DFT results

monoclinic InGaZnO<sub>4</sub> (P2/m), zinc on the gallium site, ordered cations, spin moment of 1 μB in the 0 charge state and 0 μB in the -1 charge state by DD-r²SCAN (remark: the carrier changes its orbital on the way; from an extrapolated curve; such barriers missed their lab check, and real ones can be far lower) => ΔE<sub>b</sub> for hole capture, q = -1 (classical, from potential energy curves along the configuration coordinate) 0.03 eV
O vacancy with added N near the amorphous SiO<sub>2</sub>/amorphous InGaZnO<sub>4</sub> interface, 1.6 Å deep in a-SiO<sub>2</sub>, measured from interface 1 by HSE06 (remark: one site in one model; shallow levels aren't counted) => most stable defect charge state with the Fermi energy at the amorphous InGaZnO<sub>4</sub> valence-band edge 1 e, stable charge state at the CBM of amorphous InGaZnO<sub>4</sub> -1 e